Computed values

PBEsol gives F at the coincidence interface of Ir(111) with TiN(001) (one solute atom per 1.02 nm², matched at 16:11 surface cells, rotated by 4.3°, TiN strained by 3.6% and 0.3%) (remark: the same calculation in r2SCAN missed its lab check; an idealized interface, with no sites tried inside the TiN) a ΔW_sep per solute atom (Rice-Wang), solute on the Ir fracture surface, negative for embrittlement of -1.87 eV.
PBEsol predicts that Cu at the coincidence interface of Rh(111) with bcc Ta(110) (one solute atom per 0.75 nm², with Ta strained -0.4% and -2.4% to fit a 6:5 surface-cell match at 19.5° rotation) (remark: the same calculation in r2SCAN missed its lab check; an idealized interface, with no sites tried inside the Ta; the conductor would break within itself first) has a ΔW_sep per solute atom (Rice-Wang), solute on the Rh fracture surface, negative for embrittlement of -0.23 eV.
PBEsol predicts that P solute at the Σ5(310)[001] STGB in fcc Ir (one segregated atom for every 0.94 nm² of boundary) (remark: only its sign in r2SCAN was checked against measurements) has a change in Griffith work of interfacial separation per solute atom (Rice-Wang, negative if embrittling), solute kept at the site where cleavage finds it of -1.58 eV.
r2SCAN gives Si at the coincidence interface of Ru(0001) with bcc Ta(110) (one solute atom per 0.76 nm², with Ta strained 0.2% and -1.8% to fit a 6:5 surface-cell match at 19.5° rotation) (remark: this method missed its lab check; an idealized interface, with no sites tried inside the Ta; the conductor would break within itself first) a ΔW_sep per solute atom (Rice-Wang), solute on the Ta fracture surface, negative for embrittlement of 0.22 eV and an areal change in interface separation energy caused by the solute, solute left on the Ta surface of 0.05 J/m2.